HfZrCTe (P-3m1), W substituting for Hf, 1 in 8
functional: r2SCAN+SOC
remark: doubtful: it includes the strain energy of another functional's geometry
substitution energy: 2.93 eV

Ba2ZrTiO6 (P4mm), Bi substituting for Zr, 1 in 4
functional: r2SCAN meta-GGA
substitution energy: 8.86 eV

orthorhombic ordered Mg₀.₇₅Cd₀.₂₅O (Cmmm), substitutional sulfur impurity at the oxygen site (SO) (next to 1 Cd and 5 Mg), site fraction 1/16
functional: HSE06 hybrid DFT
substitution energy: 3.62 eV

monoclinic AgGaS₃Zn (Cm), substitutional selenium impurity at the sulfur site (SeS) (next to 1 Ag, 1 Ga and 2 Zn), site fraction 1/18
functional: DFT (PBEsol)
substitution energy: 0.34 eV

orthorhombic AgS₂Y (P2₁2₁2₁), substitutional iodine impurity at the sulfur site (IS) (site 2 of 2), site fraction 1/16
functional: GAM
remark: doubtful: it includes the strain energy of another functional's geometry
substitution energy: 1.86 eV

monoclinic Ga₄O₇Sr (C2/c), substitutional mercury impurity at the gallium site (HgGa) (site 1 of 2), site fraction 1/8
functional: r2SCAN meta-GGA
substitution energy: 6.03 eV

orthorhombic Al₆CuPt (Pmmm), substitutional zinc impurity at the aluminum site (ZnAl) (site 1 of 3), site fraction 1/24
functional: r2SCAN+D3(BJ)+SOC
remark: doubtful
substitution energy: 0.29 eV

BaPt4Si4 (I4/m), Cs substituting for Ba, 1 in 4
functional: HSE06 hybrid DFT
substitution energy: 2.00 eV

cubic ordered Hg₀.₇₅Zn₀.₂₅S (P4̄3m), substitutional antimony impurity at the zinc site (SbZn), site fraction 1/4
functional: PET-OMat-S+D3(BJ) (machine-learned potential)
substitution energy: 2.02 eV

high-pressure cubic palladium difluoride, substitutional antimony impurity at the palladium site (SbPd), site fraction 1/8
functional: DFT (PBEsol)
substitution energy: -2.92 eV

trigonal AuNiSbSn (P3m1), substitutional arsenic impurity at the tin site (AsSn), site fraction 1/9
functional: r2SCAN+rVV10
substitution energy: 0.44 eV

tetragonal PdTa (P4/nmm), substitutional magnesium impurity at the palladium site (MgPd), site fraction 1/16
functional: r2SCAN meta-GGA
substitution energy: 1.50 eV

orthorhombic Pd₃S (Cmcm), substitutional bismuth impurity at the palladium site (BiPd) (9-fold site), site fraction 1/24
functional: DFT (PBEsol)
substitution energy: 0.76 eV

ScTaAl4 (F-43m), La substituting for Sc, 1 in 4
functional: MS1
remark: doubtful: it includes the strain energy of another functional's geometry
substitution energy: 1.09 eV

monoclinic Ag₂CdS₂Se₂Si (C2), substitutional arsenic impurity at the selenium site (AsSe), site fraction 1/8
functional: DFT (PBEsol)
substitution energy: 1.37 eV

Ti3TaAl2N2 (P3m1), S substituting for N (next to 3 Ta and 3 Ti), 1 in 8
functional: mBEEF
remark: doubtful: it includes the strain energy of another functional's geometry
substitution energy: 3.21 eV